With HISS, we obtain for O at an interstitial site in amorphous Ga-Zn oxide (Ga:Zn = 1:2 at. ratio) (Fermi level at the conduction band minimum, against ½O2) (remark: a learned potential made the glass; not checked against measurements, and a related check on crystals missed) a standard deviation of the site-dependent formation energy for the charge state q = 0 of 0.34 eV and a standard deviation of the site-dependent formation energy for the charge state q = -2 of 0.31 eV.
With rev-vdW-DF2, we obtain for the band of the antisymmetric Si-N stretch of N bonded to Hf and three Si (mixed with the Si-N stretch of NH bonded to Hf and Si; the lower in wavenumber of 2 such; one mode per cell) at the reacting site after the step N-Hf(NH2)(NMe2)2* + NH3 → N-Hf(NH2)2(NMe2)* + HNMe2 (earlier: Hf(NMe2)4 binds at N-H and loses NMe2 as HNMe2, then NH3 replaces the grafted group's NMe2 with NH2, releasing HNMe2) on β-Si3N4(0001) covered with NH2 (6.0 nm⁻²) and NH (6.0 nm⁻²) (1.5 nm² cell) (remark: not checked against measurements; the product may have lower forms) an absolute IR intensity A per cell (E-field perpendicular to the surface) of 34 km/mol.
With RPBE//r2SCAN+rVV10, we obtain for pristine MgO(100) after adsorption of 8.5 HCl/nm² (1.41 nm² cell) (remark: a rebuilt layer, which a real surface needn't reach) a ΔV_vac relative to the unmodified surface, referenced to the bulk-like potential in the slab interior of 1.91 eV.
With harmonic transition-state theory on r2SCAN+rVV10//rev-vdW-DF2, we obtain for the elementary step CH3CH2I* → C2H5* + I* on F-covered Mo(110) with 10.7 preadsorbed F atoms per nm² (1.12 nm² cell) (remark: the same calculation in rev-vdW-DF2 missed its lab check on clean surfaces' barriers; the layer rearranges into a higher form than its reference, and a lower one may exist; the layer has a lower arrangement that the search missed; further bonds break past the saddle) a log10 of the site-normalized backward rate constant in s⁻¹ at unit coverages, 300 °C of -3.6.